With ωB97M-V//r²SCAN+rVV10, we obtain for the reaction Ru(tmm)(CO)3 → Ru(tmm)(CO)2* + CO (Ru(tmm)(CO)3 = tricarbonyl(trimethylenemethane)ruthenium) at a full inhibitor layer of bis(dimethylamino)dimethylsilane (bound by SiMe2(NMe2)2 + H* → SiC4H12N* + C2H7N; 0.7 per nm²) on methylated amorphous SiO2 (a model of SiOCH), with 2.8 Si-CH3 and 1.4 OH per nm² (1.45 nm² cell) (remark: not checked against measurements; from a constrained structure, not a true saddle; one patch of a glass that a learned potential made; the constraint may raise the top; the slab may have a lower form) a transition-state energy referenced to the reactants at infinite separation of 2.02 eV, an activation barrier from the adsorbed state of 2.65 eV and a ΔETS, inhibited minus uninhibited surface, each at its best site of 0.91 eV.
Calculations on the reaction P(SiH3)3(g) → P(SiH3)2* + SiH3* (dissociative adsorption) at two bonded surface atoms (bare Ge and bare Ge) on otherwise H-covered Ge(110) (1.36 nm² cell) with transition-state theory on HSE06-D3(BJ)//r²SCAN+rVV10 (remark: r2SCAN+rVV10 missed its lab check on barriers) yield a lg(k/s⁻¹), adsorbed state → TS, at 300 °C of 9.4, a lg(k/s⁻¹), adsorbed state → TS, at 400 °C of 9.8 and a lg(k/s⁻¹), adsorbed state → TS, at 500 °C of 10.2.
Calculations on an O atom (bonded to 2 In, 1 Ga and 1 Zn at 2.03 to 2.15 Å) in amorphous indium gallium zinc oxide with an atomic ratio of In:Ga:Zn = 2:1:1 (defect-free, quenched sample 1) with HSE06 on r²SCAN geometries (remark: such values missed their lab check; a learned potential made the glass) yield a C_Q(¹⁷O) of 2.86 MHz.
Calculations on a surface O atom (bonded to 3 Hf; 1.8 Å below the surface's top heavy atom; one of 4 alike) of amine-functionalized monoclinic HfO₂(001) bearing 3.8 bridging NH₂ and 3.8 bridging OH groups per square nanometer with r²SCAN ΔSCF on r²SCAN+rVV10 geometries (remark: its lab check passed, but had no case like this; the surface is metastable, as it has a lower form) yield an O 1s binding energy (referenced to the vacuum level, calibrated to one measured line) of 534.58 eV, a XPS chemical shift of O 1s from the substrate component of -0.13 eV, an O 1s CLS in the initial-state approximation, relative to the substrate peak of -0.24 eV and a final-state (screening) contribution to the O 1s binding energy shift from the substrate line of 0.11 eV.
With RPBE//rev-vdW-DF2, we obtain for the reaction Ru(acac)3(g) + 24 O3(g) → Ru(s) + 15 CO2(g) + 21/2 H2(g) + 24 O2(g) (acac: acetylacetonate) (remark: this method missed its lab check, putting depositions too far uphill) a reaction energy (electronic) of -81.87 eV, a Gibbs reaction energy at 200 °C, all gases at 1 bar each of -99.23 eV, a Gibbs reaction energy at 300 °C, all gases at 1 bar each of -102.51 eV and a Gibbs reaction energy at 400 °C, all gases at 1 bar each of -105.75 eV.
Calculations on the band of the antisymmetric C-H stretch of CH3 bonded to N (mixed with the C-H stretch of CH3 bonded to N; the lower in wavenumber of 2 such; 5 modes per cell) at the reacting site after the step N-H* + Hf(NMe2)4 → N-Hf(NMe2)3* + HNMe2 on NH₂/H-terminated AlN(101̄0) (one NH₂ on each surface Al, one H on each surface N) (0.9 nm² cell) with r²SCAN+rVV10 (remark: noisy force constants; the product may have lower forms) yield a harmonic band position averaged over modes with intensities as weights of 2929 cm^-1, an anharmonic wavenumber estimated from a Morse potential of 2797 cm^-1 and a harmonic wavenumber ν̃ of the deuterated analogue (D instead of H) of 2166 cm^-1.
Calculations on NbCp(CO)4 adsorbed on Si-terminated NbSi2(10-12) precovered with 15.6 Nb per nm² (2.05 nm² cell) with optB88-vdW//rev-vdW-DF2 (remark: the same calculation in rev-vdW-DF2 missed its lab check on clean surfaces; the surface itself rearranges; it may split as it lands) yield an energy of adsorption (negative = exothermic) of -8.82 eV.
Calculations on 4-atom In nucleus on a Ta(110) substrate (unreacted with the surface) with RPBE (remark: the same calculation in r2SCAN+rVV10 missed its lab check) yield an energy of the heaped or upright form less the flat-lying form of 0.43 eV.
With LAK on r²SCAN geometries, we obtain for an O atom (bonded to 2 In and 2 Zn; 3.25 Å from the defect) at interstitial H (charge +1; as a hydroxyl; nearest metals Zn at 2.5 Å, In at 2.6 Å, Zn at 2.6 Å, In at 2.8 Å and In at 3.0 Å) in low-density amorphous InGaZnO₄ (4.75 g/cm³) (remark: such values missed their lab check; a learned potential made the glass) a C_Q(¹⁷O) of 2.98 MHz.
With r²SCAN ΔSCF, we obtain for Ge on P's site in zinc-blende InP (space group F-43m) (charge -1, atom: P with 4 In at 2.54 to 2.58 Å, 4.2 Å from the defect) (remark: such values missed their lab check, which had only other elements; one k-point can split like atoms by about 0.3 eV) a P 2p XPS chemical shift relative to the defect-free host of -0.29 eV, an initial-state component of the phosphorus 2p XPS chemical shift, referenced to the defect-free host of -0.28 eV and a final-state relaxation contribution to the P 2p BE shift from the perfect-lattice value of -0.01 eV.
With RPBE//r²SCAN+rVV10, we obtain for the reaction H* + H* → H2(g) (recombinative desorption) at two neighbouring top atoms (Ga-H and Ga-H) on H-covered GaN(0001), with one Al atom in the nearest like top site that isn't bonded to the site (H on three top atoms in four, 1.05 nm² cell) (remark: r2SCAN+rVV10 missed its lab check on barriers) a forward activation energy of 2.32 eV and a barrier for the back reaction of the adsorbed products of 0.30 eV.
Calculations on Ru on Ti's site in anatase TiO2 (space group I41/amd) with DD-RSH-CAM (remark: a charge may not be stable) yield a most positive stable charge of 4 e.
Calculations on a substitutional Cu atom (CuC) in cubic C (space group Fd3̄m) (charge -1, 2 unpaired electrons, no free-carrier scattering, 1e20 defects/cm³) with HSE06 (partly with r²SCAN force constants) + T-matrix and Boltzmann transport (remark: the same calculation in r2SCAN missed its lab check on dopants that give free carriers; leaves out scattering by the defect's spin or reorientation; rough, as its spin state depends on the k-points) yield a relative lowering of the 300 K lattice thermal conductivity of 82 % and an additional thermal resistivity at room temperature of 1.7 m K/kW.
With DD-r²SCAN, we obtain for interstitial Rh in 4H-SiC (space group P63mc) (in its lowest form at each charge) (remark: not checked against measurements) a relaxation volume of the defect with charge 0 of 18.0 Å^3, a rate of change of formation energy with (001) in-plane biaxial tensile strain at charge 0 of -520 meV/%, a strain derivative of the defect formation energy for uniaxial stress along [100] (tensile strain positive), charge state 0, minimum over defect orientations of -232 meV/% and a strain derivative of the defect formation energy for uniaxial stress along [100] (tensile strain positive), charge state 0, maximum over defect orientations of -166 meV/%.
Calculations on the reaction C5H13O3Si* + H* → C5H14O3Si at a full inhibitor layer of trimethoxy(propyl)silane (bound by Si(nPr)(OMe)3 + H* → SiC5H13O2* + CH4O; 1.6 per nm²) on amorphous Ta2O5 with 4.7 OH per nm² (1.27 nm² cell) with transition-state theory on HSE06-D3(BJ)//r²SCAN+rVV10 (remark: r2SCAN+rVV10 missed its lab check on layers' densities and losses; a higher saddle may lie on the way; one patch of a glass that a learned potential made; other bonds change too; the slab has a lower form) yield an Arrhenius activation energy of the forward reaction at 250 °C of 1.53 eV, a log10 of the first-order rate constant of the forward reaction in s⁻¹ at 250 °C of -2.5 and a log10 of the reverse rate constant in s⁻¹ at 250 °C of 3.0.
With optB88-vdW//rev-vdW-DF2, we obtain for the reaction Al(Me-amd)(CH3)2* → Al(CH3)2* + Me-amd* on Rh(111) (Me-amd: N,N'-dimethylacetamidinate) (remark: this method puts whole depositions too far uphill) a ΔEr (each adsorbed species calculated separately) of 0.12 eV.
With PBE0-D3(BJ), we obtain for the gas-phase reaction Al(N(CH3)2)2I → AlH(N(CH3)2)I + CH3NCH2 a magnitude of the imaginary frequency at the transition state of 542 cm^-1, a C-H bond length in the transition state (breaking bond) of 1.826 angstrom, an Al-N bond length in the transition state (breaking bond) of 1.951 angstrom and an Al-H bond length in the transition state (forming bond) of 1.69 angstrom.
With optB88-vdW on rev-vdW-DF2 geometries, we obtain for an ordered monolayer of the thiol C2H6S (R-SH → RS* + ½ H2, R = ethyl) on bare Co(0001) (4.76 molecules per nm², 1 per cell) (remark: this kind of calculation missed its lab check; such changes were mostly too negative; noisy by about 0.05 eV) a work function shift relative to the uncoated surface of -1.95 eV.
With PBEsol, we obtain for C at the Rh(111)/TaN(0001) coincidence interface with N-terminated WC-type TaN (one solute atom per 1.00 nm², matched at 16:13 surface cells, rotated by 13.9°, TaN strained by 1.5% and 1.5%) (remark: the same calculation in r2SCAN missed its lab check; an idealized interface, with no sites tried inside the TaN; the fracture surfaces are metastable) a Rice-Wang strengthening energy per solute atom (positive = strengthening, negative = embrittling), solute remaining on the TaN surface of 0.24 eV.
Calculations on [Si(C₂H₄NO₂)(OH)₃](aq) + C₂H₅NO₂(aq) = [Si(C₂H₄NO₂)₂(OH)₂](aq) + H₂O (ligand, in any protonation state: glycinate) with PBE0-D3(BJ)/SMD//B3LYP-D4 with no outer waters (remark: not checked against measurements, and ωB97M-V/SMD's mean absolute error on binding constants is 8.1 log units) yield a log_10 K (25 °C) of 1.2.
With HSE06, we obtain for interstitial Mg in cristobalite-like GeSe2 (space group I-42d) (with the pure elements as reservoirs) (remark: a lower state may be missing; not checked against measurements) a formation energy for EF in the middle of the band gap of -0.96 eV, a favored charge state for the Fermi level at the gap center of 2 e, an E_f(q = +2, EF = E_VBM) of -3.43 eV and an E_f(q = 0, EF = E_VBM) of -0.46 eV.
With r²SCAN+rVV10//rev-vdW-DF2, we obtain for NH* + * → H* + N* on Al/Sc-terminated Al₃Sc(111), with * a surface site (remark: the same calculation in rev-vdW-DF2 missed its lab check) an activation energy from the adsorbed reactant of 1.87 eV.
Calculations on a C atom (bonded to 3 H and C, and to Al of the surface) of intact adsorbed GaEt3 on clean α-Al₂O₃(0001) (coverage 0.73 per nm²) with r²SCAN on r²SCAN+rVV10 geometries (remark: at best metastable, as a reacted form is lower) yield a ground-state q_Bader(C) of -0.17 e, a final-state partial charge on C from Bader analysis, including the charge of the core hole of -1.20 e and a ΔN_Bader of the adsorbate (core-hole state minus ground state, overestimates charge transfer) of 0.13.
Calculations on an As-on-In substitution (AsIn) in bixbyite In₂O₃ (S6-symmetric In site, charge +2, no free-carrier scattering, 1e20 defects/cm³) with r²SCAN + T-matrix and Boltzmann transport (remark: this method missed its lab check on dopants that give free carriers; the defect's scattering is probably a little low) yield a lattice thermal conductivity κL at room temperature including only the force-constant perturbation of the defect of 12.5 W/mK.